gas-phase reaction BF2Cl → BF2 + Cl
functional: PBE0-D3(BJ)
B-Cl internuclear distance to the outgoing ligand in the undissociated reactant: 1.740 Å
total Wiberg-Mayer bond index to the leaving ligand: 1.20
relaxed force constant of the bond that breaks: 381 N/m
Σq_Bader over the atoms of the leaving ligand, reactant state: -0.70 e
non-ZPE-corrected dissociation energy to fragments in their unrelaxed geometries: 512 kJ mol⁻¹

MgAl2O4 spinel (Fd-3m), Cu on Mg's site
functional: r2SCAN with HSE06 band edges
remark: a further charge may be stable; this method missed its lab check
minimum stable charge state: -1 e

YNiB4 (I4/mmm), r2SCAN structure
functional: PBEsol
Fermi velocity averaged over the Fermi surface: 3.51 ×10⁵ m/s

GaN(0001) 2×2 (N adatoms, H-covered), reaction GeH4(g) + H* → GeH3* + H2(g) (exchange with a surface group; the molecule's H atom bonds to the surface group's H atom, and the rest of the molecule stays on the surface) at a surface N adatom, 1.05 nm² supercell
functional: rev-vdW-DF2//r2SCAN+rVV10
remark: not checked against measurements
transition-state energy relative to the adsorbed state: 1.74 eV
saddle-point energy relative to the separated reactants: 1.53 eV
Ea,rev (from an intermediate): 2.43 eV
energetic span of the reaction path, desorption included (largest rise from any state to a later one): 1.74 eV

low-density a-InGaZnO4 model with ρ = 5.53 g·cm⁻³, O atom (bonded to 2 Ga and 1 Zn; 2.98 Å from the defect) at interstitial H (charge -1; as a hydroxyl; nearest metals Zn at 2.4 Å, Zn at 2.5 Å, Zn at 2.6 Å, In at 3.3 Å and Ga at 3.4 Å)
functional: HSE06 on r2SCAN geometries
remark: such values missed their lab check; a learned potential made the glass; it may ionize in a larger cell; metals trap two of the electrons, and in HSE06 such forms are almost never as stable as charge +1; includes a lasting rearrangement of the glass
¹⁷O C_Q: 4.80 MHz

gaseous TaMeCl4, name: tetrachloro(methyl)tantalum
functional: ωB97X-D3(BJ)
vibrational zero-point energy: 1.121 eV

HBr on clean monoclinic ZrO2(-111), molecular adsorption, coverage 0.75 nm⁻²
functional: ωB97M-V//r2SCAN+rVV10
remark: not checked against measurements; at best metastable, as a reacted form is lower in r2SCAN+rVV10
electronic adsorption energy ΔE_ads, exothermic negative: -0.48 eV

reaction MoO2Cl2(g) + 1/2 chd(g) → Mo(s) + 1/3 C6H6(g) + CO2(g) + 2 HCl(g), chd: 1,3-cyclohexadiene
functional: r2SCAN+rVV10//rev-vdW-DF2
remark: this method missed its lab check, putting depositions too far uphill
electronic energy change of the reaction, ΔE: 1.37 eV
reaction free energy ΔG(T = 200 °C, pi = 1 bar for each gas): 0.13 eV
reaction free energy ΔG(T = 300 °C, pi = 1 bar for each gas): -0.10 eV
reaction free energy ΔG(T = 400 °C, pi = 1 bar for each gas): -0.32 eV

polar o-ZrO2 co-doped with cation-site Gd (12.5%) and anion-site F (6.25%), zero external stress, random alloy modelled by one Zr28Gd4O60F4 SQS
functional: HSE06
remark: not checked against measurements
unit-cell dimension a: 5.310 Å
b-axis lattice parameter: 5.110 Å
c: 5.152 Å

a-In–Ga–Zn–O with cation ratio In:Ga:Zn = 2:1:1, In atom (bonded to 6 O; 2.46 Å from the defect) at an O vacancy (charge +2; the missing O was bonded to 3 In; nearest metals In at 2.2 Å, In at 2.5 Å, Ga at 2.7 Å, Zn at 2.7 Å and Zn at 2.8 Å)
functional: r2SCAN
remark: not checked against measurements; a learned potential made the glass; includes a lasting rearrangement of the glass; without the cell's charged background, about 0.2 eV higher per unit of positive charge; with the core hole its sign may differ
In 1s binding energy shift in the initial-state approximation, relative to the In mean in the pristine film: 0.78 eV
initial-state chemical shift of the In 1s XPS binding energy from the same atom's defect-free value: 0.62 eV

the aqueous cleavage of the Si-O bond of Si(OSiH3)(CH3)2-OSiH3 (a cluster model of a low-k organosilicate) by H3PO4, 3 further explicit waters, etchant at 1 mol/L, direct path with no adduct
functional: r2SCAN-D4/SMD//B3LYP-D4
remark: this method missed its lab check
G_rel of the reactant complex (RC) at 25 °C, with the infinitely separated reactants set to zero: 25.6 kJ mol⁻¹
free energy of activation (ΔG‡) measured from the separate reactants for replacing one Si-O bond by a new Si-O bond with 4 hydrogen transfers at 25 °C: 91.7 kJ mol⁻¹
Gibbs free energy of the product complex relative to the separated reactants at 25 °C: 15.1 kJ mol⁻¹

bond-breaking step that turns adsorbed AlH3Cl into adsorbed AlH3 plus chlorine adatom on Al/Co-terminated CoAl(110)
functional: harmonic transition-state theory on r2SCAN+rVV10//rev-vdW-DF2
remark: the same calculation in rev-vdW-DF2 missed its lab check on barriers; the slab's lower magnetic state isn't used
log10 of the forward rate constant in s⁻¹ at 200 °C: 12.4
log10 of the forward rate constant in s⁻¹ at 300 °C: 12.4
log10 of the forward rate constant in s⁻¹ at 400 °C: 12.5
lg(k_rev/s⁻¹) at 300 °C, site-normalised, unit coverages: 9.4

gas-phase dissociative ionization e⁻ + Hdmpd → CH3C(CH)CH3 + CH3CCH2⁺ + 2 e⁻, parent molecule: 2,4-dimethyl-1,3-pentadiene
functional: CCSD(T)//ωB97X-D3(BJ)
thermochemical threshold at 0 K: 12.30 eV

the gas-phase protolysis SiH2I2 + HCOOH → SiH2IOCHO + HI
functional: transition-state theory with Eckart tunneling on ωB97M-V//ωB97X-D3(BJ)
remark: this method missed its lab check on rates
log10 rate constant (cm3 molecule-1 s-1, 100 °C, high-P limit): -24.1
log10 rate constant (cm3 molecule-1 s-1, 200 °C, high-P limit): -22.1
log10 rate constant (cm3 molecule-1 s-1, 300 °C, high-P limit): -20.8
log10 rate constant (cm3 molecule-1 s-1, 400 °C, high-P limit): -19.8

clean Si(001)-2×1, with one As atom in the nearest like top site that isn't bonded to the site, reaction GeH4(g) → GeH3* + H* (dissociative adsorption) at the two atoms of one dimer (bare Si and bare Si), 2.36 nm² cell
functional: RPBE//r2SCAN+rVV10
remark: not checked against measurements
adsorption energy of the reactant before it reacts (negative values mean binding): -0.01 eV
reaction energy ΔE, separated reactants → product: -1.85 eV

porous OSG low-k dielectric (SiCOH) with Si:CH3 = 3:2 (represented by Si27C18O45H54), reaction Si-O + HCl → Si-Cl + H-O of one molecule with one Si-O bond, lowest value found among bonds of this type
functional: r2SCAN on r2SCAN+rVV10 geometries
remark: the same calculation in r2SCAN+rVV10 missed its lab check on reaction energies; the glass is a bond-switching model
ΔrE relative to the infinitely separated molecule and glass, negative if exoergic: -0.07 eV

interstitial hydrogen close to the interface between pseudomorphic Al0.5Ga0.5N and GaN(0001), 5.3 Å from interface 1 on the GaN side, Ga-polar GaN(0001)/Al0.5Ga0.5N, bound to 1 N in the +1 charge state and 3 Ga in the -1 state
functional: TASK
remark: one site in one model; a metastable level in HSE06; the same calculation in HSE06 missed its lab check
trap energy ET − EV for the 0/-1 transition, with respect to the GaN valence band: 1.48 eV

threefold-coordinated Si atom bonded to two Si and one O, close to the SiO2/Si(001) interface, 1.2 Å into the Si from interface 1, total charge 0, reaction: Si-H → H in one of that atom's back bonds
functional: RPBE
remark: one path at one site in one model; the same calculation in HSE06 missed its lab check
forward energy barrier: 1.89 eV
energy of the transition state relative to the final state: 0.08 eV
energy of the final state relative to the initial state: 1.81 eV

gas-phase reaction Zn(N(CH3)2)(C2H5) → ZnH(N(CH3)2) + C2H4
functional: ωB97M-V//PBE0-D3(BJ)
remark: not checked against measurements
298 K enthalpy of reaction: 99.1 kJ mol⁻¹

gas-phase reaction TaMeF4 → TaF4 + Me
functional: CCSD(T)//PBE0-D3(BJ)
bond dissociation enthalpy, ΔH_298: 290.1 kJ mol⁻¹

β-MoSi2, boron-on-silicon substitution (B_{Si}), atoms exchanged with reservoirs of the pure elements
functional: HSE06
remark: an unsure finite-size correction; not checked against measurements
ΔHf (EF = E_VBM + Eg/2): 1.10 eV
most stable charge state with the Fermi level at midgap: -1 e
charge-state -1 formation energy (EF at the VB maximum): 1.36 eV

quartz (SiO2) (P3221), carbon–hydrogen defect pair (C_{O}–H_{i}), total spin moment of 1 μB in the 0 charge state and 0 μB in the -1 charge state
functional: HSE06
E(−/0) - E_VBM: 5.16 eV
E_CBM - E(−/0): 2.67 eV

S_Ge point defect in unsupported puckered 2D GeS
functional: r2SCAN+rVV10 + spin-orbit coupling
remark: the same atoms are lower as another defect; such values missed their lab check
E(0/+) - E_VBM: -0.12 eV
E_CBM - E(0/+): 2.08 eV
(+1/0) charge transition level relative to the vacuum level: -5.46 eV

Si2N2O (Cmc21), P on Si's site next to interstitial H, charge -2
functional: r2SCAN
Bader effective charge of an individual Si atom at a distance of 3.0 Å from the defect center: 3.12 e
Bader effective charge of an individual N atom at a distance of 3.1 Å from the defect center: -2.31 e
Bader effective charge of an individual Si atom at a distance of 3.5 Å from the defect center: 3.09 e
average net Bader charge of 2 oxygen atoms at a distance of 3.6 Å from the defect centre: -1.65 e
Bader effective charge of an individual O atom at a distance of 4.2 Å from the defect center: -1.65 e
Bader effective charge of an individual N atom at a distance of 4.3 Å from the defect center: -2.30 e

zincblende SiGe (F-43m), fluorine interstitial (F_{i}), an ordered alloy, charge -1, atom: Ge with 4 Si at 2.41 to 2.52 Å, 4.4 Å from the defect
functional: HSE06 ΔSCF on r2SCAN geometries
remark: such values missed their lab check; one k-point can split like atoms by about 0.3 eV
binding-energy shift of the Ge 2p photoemission peak from its position in the defect-free material: -0.60 eV

gas-phase dissociation CuCp(py)⁻ → CuCp⁻ + pyridine, py: pyridine
functional: ωB97M-V//ωB97X-D3(BJ)
remark: not checked against measurements; a structure keeps a stray imaginary mode
dissociation energy at 0 K: 1.31 eV

defective monoclinic HfO2 (P21/c) containing non-charge-compensated O vacancies, 4.69% of O sites, Hf32O61 periodic cell, no epitaxial constraint, relaxed lattice
functional: r2SCAN+rVV10
mass density ρ: 10.202 g cm⁻³
effective polar phonon frequency ω_eff: 353 cm-1

A-type La2O3, hydrogen interstitial (H_{i}), spin magnetic moments of 1 and 0 μB in charge states 0 and -1, respectively, metastable in charge state 0
functional: HSE06
remark: one charge is never the lowest (negative U); such energies were too low in their lab check
classical (Franck-Condon) emission energy for radiative electron capture at charge 0: 2.26 eV
vertical photoionisation energy for electron release from charge state -1: 4.68 eV

Mo adatom on Al/Mo-terminated A15 Mo3Al(211), most stable bulk-truncated termination
functional: RPBE
remark: not checked against measurements; this ideal face wouldn't be stable in equilibrium
effective formation energy with chemical potentials set by the stoichiometric bulk crystal at 300 °C: 0.43 eV

bare TiSi2 (001) substrate (C54 phase), C atom (in C4H10N; bonded to 3 H and C, and to Ti of the surface) of reacted Ta(NtBu)(NEt2)3 (split into C12H29N3Ta (on Si and Ti) and C4H10N (on Si and Ti)), at a coverage of 0.64/nm²
functional: RPBE ΔSCF on r2SCAN+rVV10 geometries
remark: not checked against measurements; the thin slab distorts; the surface is metastable, as it has a lower form; other products may be lower
core-level C 1s binding-energy shift (relative to C bonded to 3 H and C in gaseous Ta(NtBu)(NEt2)3, 1.53 Å from its heavy neighbour, after adding the adsorbate-free surface's work function): -1.26 eV

gas-phase ion-pair formation e⁻ + HNEt2 → NHEt⁺ (rearranged) + C2H5⁻ + e⁻, parent molecule: diethylamine
functional: r2SCAN-D4//ωB97X-D3(BJ)
remark: not checked against measurements
thermochemical threshold at 0 K: 8.96 eV

CuAl2 (I4/mcm), vacancy-assisted molybdenum migration, replacing aluminum, with an aluminum-site vacancy as its partner
functional: r2SCAN
remark: not checked against measurements
Eb(solute–vacancy), with Eb > 0 for attraction: 0.50 eV